When a free-standing HfO₂ slab (parent phase: monoclinic P21/c, orientation: (-111), cation layers: 5) (ε∥ = +1.5% (biaxial), no surface passivation) is calculated with r2SCAN+rVV10 (remark: not checked against measurements), the spacing between cation layers 1 and 2 (counted from the surface, mean of both faces) is 3.118 Å and the spacing between cation layers 2 and 3 (counted from the surface, mean of both faces) is 3.107 Å. We ran r2SCAN+rVV10 on a free-standing (001) film of 6 cation layers cut from polar orthorhombic (Pca21) ZrO2 (polar axis c, 1×2 cell, with 3 × (F⁻ added on the positive face and O replaced by F on the negative face) per 53 Å² cell) (remark: not checked against measurements) and found that its spacing between cation layers 1 and 2 (counted from the polarization's positive face) is 2.537 Å, its spacing between cation layers 2 and 3 (counted from the polarization's positive face) is 2.546 Å, its spacing between cation layers 3 and 4 (counted from the polarization's positive face) is 2.545 Å, its spacing between cation layers 4 and 5 (counted from the polarization's positive face) is 2.555 Å and its spacing between cation layers 5 and 6 (counted from the polarization's positive face) is 2.553 Å. When a t-Hf₀.₅Zr₀.₅O₂ (001) slab in vacuum (P42/nmc, 2 cation layers) (indexed on a 3.6 × 3.6 × 5.2 Å cell, Hf and Zr in alternate planes, in-plane lattice relaxed, with areas as cut, bare, held to its symmetry) is calculated with r2SCAN+rVV10 (remark: not checked against measurements; keeps its phase only while its symmetry is held), the spacing between cation layers 1 and 2 (counted from the surface, mean of both faces) is 2.401 Å. When a free-standing (112) film of 6 cation layers cut from anatase (I41/amd) TiO2 (with 3 H2O taken up on each face per 29 Å² cell) is calculated with r2SCAN+rVV10 (remark: not checked against measurements), the spacing between cation layers 1 and 2 (counted from the surface, mean of both faces) is 2.309 Å, the spacing between cation layers 2 and 3 (counted from the surface, mean of both faces) is 2.329 Å and the spacing between cation layers 3 and 4 (counted from the surface, mean of both faces) is 2.322 Å.